Computed values

formula & theory & calculated lower sheet's gap [eV] & calculated upper sheet's gap [eV] \\
\hline
WSe2 on antimonene & HSE06 with r2SCAN's spin-orbit shift & 1.466 & 1.720 \\